Computed values

We ran HSE on Al at the Si position in 4H-SiC (4H polytype, charge 0, spin 1/2, on the hexagonal site of Si, about C1 symmetry, nucleus: C with 4 Si at 1.89 to 1.90 Å, 6.07 Å from the atom with the most spin) (remark: the cell is far too small for this state; sensitive to the k-mesh; rough, as it's sensitive to the k-mesh) and found that its ¹³C hyperfine A-tensor eigenvalue closest to zero is -1.80 MHz, its A(¹³C) principal value (second largest in magnitude) is -1.83 MHz, its ¹³C hyperfine tensor eigenvalue with the largest absolute value is 14.8 MHz and its core contribution to A<sub>iso</sub>(¹³C) is -6.40 MHz.